First-principles data

14H-SiC by DFT (r2SCAN) (remark: signs depend on the cell's orientation) -> Pockels coefficient (r33) -0.34 pm/V, Pockels coefficient (r13) 0.30 pm/V, Pockels coefficient (r51) 0.29 pm/V